Computed values

Sb2 Se2 Te1, isolated sheet, biaxial in-plane strain ε = -1.5%
functional: DFT (r2SCAN)
electron affinity: 4.41 eV

Pd1 Pt1 Si1 in Amm2, No. 38
functional: PET-MAD-S 1.6 (machine-learned potential)
lowest optical phonon at the zone centre (negative if imaginary): 43.96 cm⁻¹

Pd1 Pt1 Si2 in Pmn21, No. 31, -1% [100] uniaxial strain
functional: DFT (LDA)
longest distance from Pd to its first shell of neighbours: 2.879 Å
mean transverse strain: 0.375 %

wurtzite AlSb, +2.4% biaxial strain parallel to (11-20)
functional: DFT-PBE
remark: doubtful
mean electronic relative permittivity: 12.33
long-wavelength refractive index (mean over directions): 3.511
experiment: unstrained AlSb (cubic, F-43m): electronic permittivity 10.2; unstrained AlSb (zincblende, F-43m): refractive index 3.4 (300 K)

CuS in P63mc
functional: PET-OMAD-S (machine-learned potential)
elastic constant C44: 15.17 GPa

vacancy-ordered double perovskite Cs2TeCl6, -0.5% [110] uniaxial strain
functional: DFT-PBEsol
energy relative to the unstrained cell: 0.040 meV/atom
uniaxial stress, positive in tension: -0.083 GPa

Mo2S3Te in P3m1
functional: DFT (r2SCAN)
remark: doubtful: it includes the strain energy of another functional's geometry
formation energy: -0.74 eV/atom

BaSrNb2O6 in Fm-3m
functional: vdW-DF-cx
density of states within about 0.2 eV of the Fermi level: 0.251 states/eV per atom
shear modulus (Hill average): 97.19 GPa
Young's modulus (Hill average): 248.3 GPa
elastic constant C11: 365.9 GPa
elastic constant C12: 95.55 GPa
elastic constant C44: 77.75 GPa